When a C atom (bonded to 3 H and C; one of 4 alike) of intact adsorbed SiH2(NEt2)2 on bare, distorted (100) surface of cubic TaN (coverage 0.65 per nm²) is calculated with r2SCAN ΔSCF on r2SCAN+rVV10 geometries (remark: its lab check passed, but had no case like this; the thin slab distorts; the surface is metastable, as it has a lower form; the slab is probably too thin, so it may be 0.4 eV off; the hole is probably overscreened in this small cell), the core-level C 1s binding energy (from the Fermi level, calibrated to one measured line) is 286.45 eV.
When an O atom (bonded to 2 In and 1 Ga; to 2 In, 1 Ga and 1 Zn without the defect; 2.96 Å from the defect) at an O vacancy (charge 0; the missing O was bonded to 3 In and 1 Ga; nearest metals In at 1.7 Å, In at 2.3 Å, Ga at 2.5 Å, Ga at 2.8 Å and In at 2.8 Å) in amorphous In-Ga-Zn oxide (In:Ga:Zn = 2:3:1) is calculated with HSE06 on r2SCAN geometries (remark: such values missed their lab check; a learned potential made the glass; the sign means little, as η is near 1), the quadrupole coupling C_Q of ¹⁷O is 3.80 MHz.
When a short-circuited TiB2(0001)/Zn0.67Mg0.33O(0001)/TiB2(0001) capacitor with a wurtzite film and B-terminated electrodes (8 cation planes thick, ordered alloy with zigzag chains of the rarer cation, AlB2-type TiB2 strained to fit the film, abrupt single-domain model) is calculated with LDA on r2SCAN+rVV10 geometries (remark: the same calculation in HSE06 missed its lab check; the electrode is strained by up to 7.3%; an electrode reconstructed; carriers spilled into the film in r2SCAN+rVV10, so barriers and fields reflect a pinned band edge, not the interface), the electron barrier (interface that the polarization points away from) is -1.15 eV, the electron barrier (interface that the polarization points toward) is 0.92 eV, the hole barrier (interface that the polarization points away from) is 2.77 eV and the hole barrier (interface that the polarization points toward) is 0.70 eV.
When the reaction CH2OH* → CHOH* + H* on Si-terminated HfSi(210) (axes b < c < a) is calculated with harmonic transition-state theory on optB88-vdW//rev-vdW-DF2 (remark: the same calculation in rev-vdW-DF2 missed its lab check on barriers), the log10 of the forward rate constant in s⁻¹ (200 °C) is 5.4, the log10 of the forward rate constant in s⁻¹ (300 °C) is 6.7, the log10 of the forward rate constant in s⁻¹ (400 °C) is 7.6 and the log10 of the backward rate constant in s⁻¹ (300 °C, per site at unit coverages) is 5.7.
When a surface Al atom (bonded to 4 O and F, and to F of the adsorbate; 3.2 Å below the adsorbate-free surface's top heavy atom) beside reacted F2 (split into 2 × F (on Al)) on a-Al2O3 (7.2 F/nm²) (coverage 0.90 per nm²) is calculated with r2SCAN+rVV10 (remark: one small patch, and a learned potential made the glass; the surface is metastable, as it has a lower form; other products may be lower), the shortest bond length Al-O is 1.83 Å, the longest bond length Al-O is 1.93 Å, the bond length Al-F is 1.87 Å and the bond length Al-F (to the adsorbate) is 1.91 Å.
We ran r2SCAN+rVV10 on r2SCAN geometries on one Pt atom dissolved in the fluorosilicate dielectric (SiOF) with 7% F (charge -1, Fermi level at mid-gap, mean over cells' lowest sites) (remark: not checked against measurements; the glass is a bond-switching model) and found that its solution energy (against bulk Pt) is 5.42 eV and its solution energy (against a free Pt atom) is -0.69 eV.
When the reaction Al(N(CH3)2)(CH3O)* → Al(CH3O)* + N(CH3)2* on Al-terminated D023-ZrAl3(110) is calculated with RPBE//rev-vdW-DF2, the activation barrier from the adsorbed reactant is 0.84 eV.
We ran r2SCAN on an O vacancy holding one H in amorphous SnO2 (remark: a learned potential made the glass; not checked against measurements) and found that its standard deviation over sites of the reaction energy per H of filling the vacancy from H2 gas (charge 0 when empty and +1 when filled, Fermi level at the conduction band minimum) is 0.87 eV and its standard deviation over sites of the reaction energy per H of filling the vacancy from H2 gas (charge +2 when empty and +1 when filled, Fermi level at the conduction band minimum) is 0.50 eV.